With r2SCAN+rVV10, we obtain for a substitutional Te impurity at the Cl site (next to 1 Mn) in Fr₂MnCl₄ (I4/mmm) (1/16 substitution) a net spin magnetisation per cell of 1 μB and a maximum local spin moment of 4.549 μB.
Calculations on a neutral Br vacancy (site 1 of 2) in Cs2ReFBr5 (I4mm) (36-atom cell) with DFT (PBEsol) (remark: not the ground state; doubtful: the moment doesn't fit the electron count, so bands are partly filled on this k-mesh) yield a net spin magnetisation per cell of 12.29 μB and a maximum local spin moment of 1.789 μB.
Calculations on a substitutional Bi impurity at the Sn site in Sr₂SnO₄ (strontium orthostannate) (Cmce) (1/4 substitution) with TASK yield a net spin magnetisation per cell of 1 μB and a maximum local spin moment of 0.192 μB.
Calculations on a neutral F vacancy (3-fold site) in BaSr2ZnF8 (P2/m) (36-atom cell) with DFT (PBEsol) yield a net spin magnetisation per cell of 1 μB and a maximum local spin moment of 0.169 μB.
Calculations on a substitutional Pb impurity at the Li site (site 2 of 3) in Li₃NbO₄ (lithium orthoniobate) (P2/c) (1/12 substitution) with DFT-LDA yield a net spin magnetisation per cell of 1 μB and a maximum local spin moment of 0.576 μB.
Calculations on a substitutional Ge impurity at the Bi site (14-fold site) in Sr₈Bi₄OF₂ (I4/mmm) (1/8 substitution) with DFT (PBEsol) (remark: doubtful) yield a net spin magnetisation per cell of 0.300 μB and a maximum local spin moment of 0.097 μB.
With r2SCAN+rVV10, we obtain for Nb substituting for Se in MgSeO4 (I-4) (1 in 8) a net spin magnetisation per cell of 1 μB and a maximum local spin moment of 0.238 μB.
With DFT (PBEsol), we obtain for a neutral O vacancy (2-fold site) in K₂SrCr₂O₈ (R3̄m) (periodic cell with 52 atoms) a net spin magnetisation per cell of 2 μB.
With DFT (r2SCAN), we obtain for a neutral Cu-on-Si antisite (site 1 of 2) in CuGaSi₂O₆ (R3) (periodic cell with 40 atoms) a net spin magnetisation per cell of 3 μB and a maximum local spin moment of 0.664 μB.
Calculations on a substitutional Te impurity at the I site (site 1 of 4) in Rb₂FeI₄ (P2₁) (1/16 substitution) with DFT (r2SCAN) yield a net spin magnetisation per cell of 17 μB and a maximum local spin moment of 3.670 μB.
Calculations on Sn substituting for Ga (site 1 of 2) in MnGa2S4 (I-4) (1 in 10) with DFT (PBEsol) yield a net spin magnetisation per cell of 24 μB and a maximum local spin moment of 4.152 μB.
With mTASK, we obtain for the neutral H interstitial in Cs₂IrPdO₆ (P3̄m1) (periodic cell with 30 atoms) (remark: not the ground state) a net spin magnetisation per cell of 8.003 μB and a maximum local spin moment of 1.546 μB.
With hybrid DFT (HSE06), we obtain for S substituting for Cu (2-fold site) in Cu4O3 (I41/amd) (1 in 16) a net spin magnetisation per cell of 7 μB and a maximum local spin moment of 0.739 μB.
Calculations on a substitutional Ti impurity at the Ga site in ordered In₀.₇₅Ga₀.₂₅P₀.₇₅As₀.₂₅ (Amm2) (1/4 substitution) with DFT-LDA (remark: doubtful: the moment doesn't fit the electron count, so bands are partly filled on this k-mesh) yield a net spin magnetisation per cell of 0.889 μB and a maximum local spin moment of 0.874 μB.
With r2SCAN+rVV10, we obtain for a substitutional Zn impurity at the Ga site in CrGaF₄ (C2/c) (1/6 substitution) a net spin magnetisation per cell of 19 μB and a maximum local spin moment of 2.845 μB.
With DFT (r2SCAN), we obtain for a substitutional Nb impurity at the Hf site in SrHfO₃ (strontium hafnate) (R3̄c) (1/6 substitution) a net spin magnetisation per cell of 1 μB and a maximum local spin moment of 0.515 μB.
Calculations on a substitutional Ce impurity at the Mo site in 2H-molybdenum disulphide (1/8 substitution) with r2SCAN+D3(BJ) (remark: doubtful: the moment doesn't fit the electron count, so bands are partly filled on this k-mesh) yield a net spin magnetisation per cell of 0.812 μB and a maximum local spin moment of 0.116 μB.
Calculations on Ba substituting for K in CsKCdPb (Ama2) (25% Ba) with DFT (r2SCAN) (remark: doubtful) yield a net spin magnetisation per cell of 0.410 μB and a maximum local spin moment of 0.034 μB.
Calculations on a substitutional Ni impurity at the Li site in a sheet of LiH₂N (Ni doping level: 12.5%) with DFT (r2SCAN) yield a net spin magnetisation per cell of 1 μB and a maximum local spin moment of 0.897 μB.
With DFT (r2SCAN), we obtain for Ge substituting for In in ScInMn2O6 (R3) (1 in 4) a net spin magnetisation per cell of 33 μB and a maximum local spin moment of 4.175 μB.
Calculations on a neutral Mn-on-Cu antisite in CuMn2Se4 (Fd-3m) (28-atom cell) with hybrid DFT (HSE06) yield a net spin magnetisation per cell of 34 μB and a maximum local spin moment of 4.373 μB.
With DFT-LDA, we obtain for VIn₇Se₈ (Pm) (intermediate defect pair) a net spin magnetisation per cell of 4 μB and a maximum local spin moment of 2.192 μB.
Calculations on a substitutional Hg impurity at the Li site (site 3 of 4) in Li₄CuCl₅ (R3m) (1/16 substitution) with BEEF-vdW (remark: doubtful: the moment doesn't fit the electron count, so bands are partly filled on this k-mesh) yield a net spin magnetisation per cell of 0.778 μB and a maximum local spin moment of 0.182 μB.
Calculations on a neutral In-on-vanadium antisite in InVO₄ (indium vanadate) (Pnc2) (periodic cell with 24 atoms) with PBEsol+U yield a net spin magnetisation per cell of 2 μB and a maximum local spin moment of 0.226 μB.